* elementary step O2* → 2O* on the Rh(211) surface: RPBE//rev-vdW-DF2 (remark: not checked against measurements) reaction energy E_rxn, non-interacting separate adsorbates -2.34 eV
* CH2C(CH2)O* + O* → CH2C(CH)O* + OH* on Ru(10-15): rev-vdW-DF2 (remark: not checked against measurements) reaction energy E_rxn, non-interacting separate adsorbates 0.23 eV
* Cl-terminated Si(001)-(2×1) under −3.0% in-plane strain, reaction Ge (second layer) + Si (top layer) → Ge (top layer) + Si (second layer) (direct exchange between the top two layers; the two bonded atoms swap places directly, with no adatom or vacancy to help), 2.22 nm² cell: RPBE//r2SCAN+rVV10 (remark: not checked against measurements) reaction energy 0.28 eV
* bare Cu(111) surface, reaction [C4H9S]* + HfCpCl3 → Cl* + [C4H9S]Hf(C5H5)Cl2 (HfCpCl3 = trichloro(cyclopentadienyl)hafnium) at a full inhibitor layer of butanethiol (bound by BuSH → C4H9S* + ½ H2; 6.1 per nm²), less one molecule per cell,, 1.48 nm² cell: r2SCAN+rVV10 (remark: not checked against measurements) energy of the separated products relative to the separated reactants 0.71 eV
* bare Pt(111) surface, reaction BuPO3H2 → O2P(OH)Bu* + H* (by O-H scission; BuPO3H2 = butylphosphonic acid), 1.07 nm² cell: RPBE//r2SCAN+rVV10 (remark: not checked against measurements; its electronic state is in doubt) final-state energy with products adsorbed, relative to reactants at infinite separation 0.74 eV
* Si3H8(a) → SiH3SiH2SiH2(a) + H(a) on CoSi(100)-Co/Si: optB88-vdW//rev-vdW-DF2 (remark: not checked against measurements; an adsorbate has partly split) reaction energy E_rxn, non-interacting separate adsorbates -0.19 eV
* the reaction Cu(hfac)(vtms)* + H* → Cu(vtms)* + Hhfac* on Al-terminated θ-CuAl2(001), Hhfac: hexafluoroacetylacetone (enol), hfac: hexafluoroacetylacetonate, vtms: vinyltrimethylsilane, SiC5H12: RPBE//rev-vdW-DF2 (remark: this method puts whole depositions too far uphill) reaction energy E_rxn, non-interacting separate adsorbates -0.43 eV
* breakdown of MoO2(CH3)I already adsorbed on molybdenum (321) into MoO2I* and CH3*: rev-vdW-DF2 (remark: this method puts whole depositions too far uphill) reaction energy E_rxn, non-interacting separate adsorbates -0.26 eV